Computed values

* monoclinic ZrO2 (P21/c), Pd on Zr's site, charge +1, spin 1/2, about C1 symmetry, nucleus: O with 1 Pd at 2.00 Å and 2 Zr at 2.36 to 2.39 Å, with the most spin: r2SCAN on HSE06 geometries (remark: a lower, rearranged state exists) quadrupole coupling eQVzz/h of ¹⁷O -10.2 MHz, net spin on the atom (in its Voronoi cell) 0.763 electrons
* bare (111) face of Cu2O, Si atom (in C8H21N2Si; bonded to H and 2 N, and to O of the surface) of reacted SiH2(NHtBu)2 (split into C8H21N2Si (on Cu and O) and OH (with O from the slab, with no bond to the surface)), coverage 0.81 × 10¹⁴ cm⁻²: PBEsol ΔSCF on r2SCAN+rVV10 geometries (remark: its lab check passed, but had no case like this; another termination may be more stable; the surface is metastable, as it has a lower form; includes a rearrangement of the slab; other products may be lower) core-level Si 2p3/2 binding energy (from the vacuum level of the adsorbate-free surface, calibrated to one measured line) 106.80 eV